{"formula": "Tl5Hg2Te5", "sg": "C2/m", "case": "(101) surface", "xc": "r²SCAN+rVV10", "electron work function [eV]": 4.65}
{"formula": "copper aluminium ditelluride", "sg": "I-42d", "xc": "r²SCAN", "largest eigenvalue of κ_lat (r2SCAN, phonon BTE, T = 300 K) [W/m·K]": 9.80, "r2SCAN isotope effect P = (κ_pure − κ_nat)/κ_nat on the lattice thermal conductivity at 300 K [%]": 2.36}
{"formula": "Y3Cu3Sb4", "sg": "I-43d", "xc": "r²SCAN", "modulus of rigidity (G) [GPa]": 54, "E-modulus [GPa]": 134}
{"formula": "Cu4ThLi", "sg": "F-43m", "xc": "r²SCAN", "magnetic moment [μ_B/atom]": 0.00}
{"formula": "AlTa3C2 MAX phase (10-10)", "xc": "r²SCAN", "electron work function [eV]": 3.87}
{"formula": "Mn2Ge", "sg": "P63/mmc", "xc": "r²SCAN", "site magnetic moment (max.) [Bohr magnetons]": 3.69, "Js [T]": 0.00, "abs((N_↑ − N_↓)/(N_↑ + N_↓)) at EF [%]": 0.00, "energy advantage of parallel spin alignment over the best alternative arrangement [meV per magnetic atom]": -58}
{"formula": "CdLi2Ge", "sg": "Fm-3m", "xc": "r²SCAN, with independent particles", "extinction coefficient κ of the film at a wavelength of 365 nm": 3.44, "film RI at 365 nm": 0.99}
{"formula": "ordered CdSnAs0.5P1.5", "sg": "C2", "xc": "HSE", "theoretical Eg [eV]": 0.97}
{"formula": "Ti4In2CO", "sg": "P-3m1", "xc": "r²SCAN", "theoretical Eg [eV]": 0.00}
{"formula": "Co5Fe4", "sg": "I4/mmm", "xc": "r²SCAN", "E_f [eV per atom]": -0.20}
{"formula": "AgMg3", "sg": "P63/mmc", "xc": "r²SCAN", "average volume per atom [Å³/atom]": 19.8}
{"formula": "PaZnGa", "sg": "P63/mmc", "case": "(10-12) surface", "xc": "r²SCAN", "electron work function [eV]": 3.69}
{"formula": "Zr3Ru", "sg": "Cmcm", "case": "(130) surface", "xc": "r²SCAN", "E_surf [J m⁻²]": 1.73}
{"formula": "V2Ti3Si3", "sg": "P63/mcm", "xc": "r²SCAN", "magnetic moment [μ_B/atom]": 0.00}
{"formula": "Y3BiO7", "sg": "Cmcm", "case": "(011) surface", "xc": "r²SCAN", "E_surf [J m⁻²]": 0.89}
{"formula": "HgBaS2", "sg": "Pmc21", "xc": "r²SCANh", "electronic part of the relative permittivity (εel)": 5.62, "lowest zone-center optical phonon frequency [cm⁻¹]": 24, "highest zone-centre vibrational frequency including the LO shift [cm⁻¹]": 370}